Computed values

When Si solute atom at the Σ3 (111) symmetric tilt grain boundary about [1-10] in fcc Rh (solute coverage of one atom per 0.75 nm²) is calculated with r2SCAN (remark: not checked against measurements; the host has moments that may be an artifact), the free-surface segregation energy from a substitutional site in bulk Rh (negative if bound) (solute at its most stable site on either fracture surface) is -0.55 eV.